Task: estimate the r²SCAN result for Rh₅AuGa₄ (P4/mmm).
Answer: magnetic moment 0.00 Bohr magnetons per atom

Task: estimate the r²SCAN result for Na₆CoBr₈ (Fm3̄m).
Answer: magnetic moment 0.00 Bohr magnetons per atom

Task: estimate the r²SCAN result for YZrCo6B4 (Pmmm) (remark: the magnetic order is undecided).
Answer: magnetic moment 0.02 Bohr magnetons per atom

Task: estimate the r²SCAN result for Nb₄GaC₃ (P6₃/mmc).
Answer: magnetic moment 0.00 Bohr magnetons per atom

Task: estimate the r²SCAN result for Cr4GeSe8 (F-43m) (remark: the magnetic order is undecided).
Answer: magnetic moment 0.00 Bohr magnetons per atom

Task: estimate the r²SCAN+rVV10 result for Na3BP2 (P21/c).
Answer: magnetic moment 0.00 Bohr magnetons per atom

Task: estimate the r²SCAN result for Zn2SiO4 (I-42d).
Answer: magnetic moment 0.00 Bohr magnetons per atom

Task: estimate the r²SCAN+rVV10 result for Sc₄SbTe₃ (I4/mmm).
Answer: magnetic moment 0.00 Bohr magnetons per atom

Q: What does r²SCAN give for Y₁₂Co₅Bi (Immm) (remark: the magnetic order is undecided)?
A: The magnetic moment is 0.00 Bohr magnetons per atom.

Q: What does rev-vdW-DF2 give for Bi₈Te₃ (R3̄m)?
A: The magnetic moment is 0.00 Bohr magnetons per atom.

Q: What does r²SCAN give for Hf₂TcCo (Fm3̄m)?
A: The magnetic moment is 0.00 Bohr magnetons per atom.

Q: What does r²SCAN give for YNiAl2 (Cmcm)?
A: The magnetic moment is 0.00 Bohr magnetons per atom.

Task: estimate the r²SCAN result for MgZnSi (P63/mmc).
Answer: magnetic moment 0.00 Bohr magnetons per atom

Q: What does r²SCAN give for Ra₄Nb₄O₁₁ (P4/mmm)?
A: The magnetic moment is 0.00 Bohr magnetons per atom.

Q: What does r²SCAN give for LiHf₂H₆ (I4/mmm)?
A: The magnetic moment is 0.00 Bohr magnetons per atom.

Q: What does r²SCAN+rVV10 give for In₂BiAs (I4̄2d)?
A: The magnetic moment is 0.00 Bohr magnetons per atom.